Computed values

PbBi2Po2S2 [R-3m] by r²SCAN+rVV10 => formation energy -0.38 eV/atom
As16 Be8 Rh1 Si4 Sn3 [I-4] by r2SCAN => formation energy -0.22 eV/atom
C2 Ta3 [R-3m], no spin by r2SCAN => formation energy -0.71 eV/atom
ordered Hg0.75Cd0.25Se [Pmn2_1] by r²SCAN+rVV10 => formation energy -0.35 eV/atom
K2U2O7 [P21/c] by r2SCAN => formation energy -3.08 eV/atom [lab value: K2U2O7 (R-3m): formation enthalpy -3250.5 kJ/mol (298.15 K, solution calorimetry)]
Te1 V3 [Pm-3n] by r2SCAN => formation energy -0.19 eV/atom
Fe53 P1 [R32] by r2SCAN => formation energy 0.12 eV/atom
Hf2 O7 Y2 [Imm2], no spin by r2SCAN => formation energy -3.81 eV/atom
Ge1 N1 Na1 [P6_3mc] by r2SCAN => formation energy -0.24 eV/atom
Ta7Al14C18 [P1], no spin by r2SCAN => formation energy -0.29 eV/atom
P1 S4 Sc1 [P-1] by r²SCAN+rVV10 => formation energy -1.09 eV/atom
Mn1 O3 Sm1 [Pnma] by r2SCAN => formation energy -3.00 eV/atom
anti-Th3P4-type Y4Sb3 by r2SCAN => formation energy -1.19 eV/atom
Ge1 O3 Sc1 [P-31m] by r2SCAN => formation energy -2.68 eV/atom
C2 Ta1 Y2 [C2/c] by r2SCAN => formation energy -0.56 eV/atom
As2 Ba1 O8 Zn2 [P2_1/c] by r²SCAN+rVV10 => formation energy -1.94 eV/atom
Mo7 Os1 Se16 [Cm] by optB88-vdW => formation energy -0.56 eV/atom
Bi6 La17 O36 Tm1 [P1] by r²SCANh => formation energy -3.07 eV/atom
Bi1 Sb1 Sn1 Zn1 [R3m] by r²SCAN+rVV10 => formation energy 0.04 eV/atom
Au1 Cd1 Rb2 [Cmcm] by r²SCAN+rVV10 => formation energy -0.13 eV/atom
Cr2 O11 Ta2 [R-3m] by r²SCAN+U+rVV10 => formation energy -2.29 eV/atom
Ge1 Ir1 Na1 [P4/nmm] by r2SCAN => formation energy -0.42 eV/atom
MgIrGa [I212121] by r2SCAN => formation energy -0.51 eV/atom
Al2 C1 Nb4 [Fd-3m] by r2SCAN => formation energy -0.43 eV/atom
Hf15 Ni1 O32 [P1] by r2SCAN => formation energy -3.57 eV/atom
Ge3Se4 [P-1] by r²SCAN+rVV10 => formation energy -0.18 eV/atom
Ga16 Pd7 Sc6 [Fm-3m] by r2SCAN => formation energy -0.65 eV/atom
Ag1 Bi1 Ge1 Te3 [Imm2] by r²SCAN+rVV10 => formation energy -0.10 eV/atom
Hf1 Pb1 Pt6 [P4/mmm] by r2SCAN => formation energy -0.66 eV/atom
Ag1 Cu9 [Pmmm] by r2SCAN => formation energy 0.04 eV/atom
Al1 Cu2 Ni3 [P-3m1] by r2SCAN => formation energy -0.23 eV/atom
Ruddlesden–Popper KLaTiO4 by HSE06 => formation energy -3.10 eV/atom